Calculated properties

hexagonal GdHgGa in P6_3/mmc by SevenNet-l3i5 (machine-learned potential) → Hill shear modulus 26.43 GPa, VRH Young's modulus 69.96 GPa, C11 124.0 GPa, C12 74.91 GPa, C13 40.54 GPa, C33 73.26 GPa
cubic NbCoNiAl in F-43m by PBEsol+DMFT → largest local d moment surviving at long times in the paramagnet 0.433 μ_B, maximum instantaneous local moment of a d shell 1.717 μ_B, mass enhancement m*/m 1.517
cubic Ba2CoZnSe6 in Fm-3m by GGA-PBEsol (remark: doubtful) → density of states within about 0.2 eV of the Fermi energy 1.107 states/eV per atom
monoclinic MgAlInS2Te2 in C2, in the unit cell of CdAlInS2Te2 by GGA-PBEsol (remark: doubtful) → direction-averaged hole mass m_h (harmonic mean) 0.394 m₀
spinel CuCr2Se4, ε_[111] = -1.5%, uniaxial by PET-OMat-S (machine-learned potential) → strain energy per atom 0.907 meV atom⁻¹, uniaxial stress σ (positive in tension) -1.076 GPa
orthorhombic Co2Ir2NiAg in Amm2, magnetic moments in a 120° spiral by DFT-LDA → highest spin moment of any atom 1.352 μ_B, energy relative to the state initialized with parallel spins 58.75 meV per Co atom
stishovite (SiO2) in P42/mnm by SCAN (remark: doubtful: it includes the strain energy of another functional's geometry) → ΔE relative to P1 64.04 meV atom⁻¹
tetragonal NpPd2Si2 in I4/mmm by GGA-PBEsol (remark: doubtful: the average over energy may be far from the value at the Fermi level itself, and can even change the other way) → density of states within about 0.4 eV of the Fermi energy 1.611 states/eV per atom
rock-salt TiC, ε_[110] = -0.5%, uniaxial by DFT-LDA → density of states within about 0.2 eV of the Fermi energy 0.153 states/eV per atom, ⟨v_F⟩ 5.466 10⁵ m/s
monoclinic Pt4Te3Se5 in Pm by HSE → computed E_g 0.00 eV
C4H10Se in P1, +1.5% biaxial strain in the (010) plane by r2SCAN+D3(BJ) (remark: doubtful) → electron band mass 1.07 m₀
V3N in P-6m2 by DFT-LDA (remark: doubtful: it includes the strain energy of another functional's geometry) → formation enthalpy -0.62 eV atom⁻¹
monoclinic Ag3Al5 in Cm by PET-MAD-S 1.6 (machine-learned potential) → Hill shear modulus 32.78 GPa, VRH Young's modulus 87.66 GPa, Hill-averaged Poisson ratio 0.337, polycrystalline longitudinal sound velocity 4.787 km/s, polycrystalline shear wave velocity 2.373 km/s, Debye temperature Θ_D from the average sound velocity 312.4 K
orthorhombic La3LuRu4Sn2 in Amm2 by SOGGA → density of states within about 0.2 eV of the Fermi energy 0.677 states/eV per atom
tetragonal Al3PAs2 in I-4m2, in the unit cell of Ga3PAs2 by r²SCAN (remark: without LO-TO splitting) → highest-frequency Γ mode without LO–TO splitting 439 cm⁻¹
rhombohedral SrZn2Au2Al2 in R-3m by HSE → lowest optical-branch frequency at the BZ center (negative for an imaginary mode) 30.99 cm⁻¹
RbAgCdS2 in P2/c by PET-OMAD-S (machine-learned potential) → bulk modulus B 20 GPa
RhSn2 in I4/mcm by HSE12s → computed E_g 0.00 eV; vs expt.: band gap 0 eV (C16, a metal, no gap)
Mg2PbCl6 in P-31m, -1.5% biaxial strain in the (0001) plane by GGA-PBEsol → volume 24.4 A^3/atom
rhombohedral Ba6Re2N6O in R-3 by GGA-PBEsol → length of lattice vector a 8.050 Å, lattice constant c 17.09 Å, mass density 6.732 g/cm^3, mean distance to the closest neighbouring atom 2.220 Å, distance from nitrogen to the closest atom in its first coordination shell 1.810 Å, distance from N to its farthest first-shell neighbor 1.810 Å
tetragonal WRh2Al in P4/mmm, biaxially strained by -2% in the (100) plane by SCAN → density of states within about 0.2 eV of the Fermi energy 0.241 states/eV per atom, ⟨v_F⟩ 7.386 10⁵ m/s, half-trace of the in-plane stress tensor (compression negative) -12.75 GPa
AgBC4N4 in P-43m, at 1.5 GPa by vdW-DF-cx → computed E_g 4.10 eV
orthorhombic YIrGe2 in Cmcm, under 6 GPa by r2SCAN+SOC → density of states within about 0.2 eV of the Fermi energy 0.383 states/eV per atom
LiTlO in P63mc by r2SCAN+D3(BJ) → formation enthalpy -1.24 eV atom⁻¹